Simulation summary

| crystal | space group | theory | result |
|---|---|---|---|
| Ba2Pt4SnAs3 | P-4m2 | DFT-r2SCAN | interband ε2 (0.5 eV) 81; interband ε2 (0.75 eV) 29; interband ε2 (1 eV) 21; interband ε2 (1.25 eV) 18; interband ε2 (1.5 eV) 18; interband ε2 (2 eV) 12 |
| AuNi2Mg2Sc5 | #127 | DFT-r2SCAN | field gradient Vzz (Mg) 0.57 ×10²¹ V/m²; field gradient's asymmetry (Mg) 0.78; quadrupole coupling size (Mg) 2.76 MHz; highest NQR line (Mg) 0.757 MHz; field gradient Vzz (Ni) 5.39 ×10²¹ V/m²; field gradient's asymmetry (Ni) 0.93 |
| Au2YBa | #123 | DFT-r2SCAN | field gradient Vzz (Ba) -11.9 ×10²¹ V/m²; field gradient's asymmetry (Ba) 0.00; quadrupole coupling size (Ba) 68.1 MHz; highest NQR line (Ba) 34.0 MHz; field gradient Vzz (Y) 5.03 ×10²¹ V/m²; field gradient's asymmetry (Y) 0.00 |
| BaP2 | #14 | r2SCAN+rVV10 | electron density of states mass 0.59 m_e; effective density of conduction states at 300 K 1.1e+19 per cm³; distance to the next conduction band 0.33 eV; hole mass 0.95 m_e; hole density of states mass 1.1 m_e; effective density of valence states at 300 K 2.7e+19 per cm³ |
| C12H16Cl2CuN4O8 | P-1 | r2SCAN+rVV10 | site moments (Cu) 0.64 μB |
| AuAgHf | #123 | DFT-r2SCAN | net moment 0.03 μB/atom |
| Sr2MnO4 | I4/mmm | r2SCAN+U shifted to the HSE06 gap | refractive index at long wavelengths 2.22; electronic permittivity 4.91; refractive index at 589 nm 2.38; birefringence at long wavelengths 0.003; birefringence at 589 nm 0.075; onset of direct absorption at 1 per μm 2.57 eV |
| Au3Hf | #59 | DFT-r2SCAN | interband ε2 (3 eV) 11; interband ε2 (5 eV) 12 |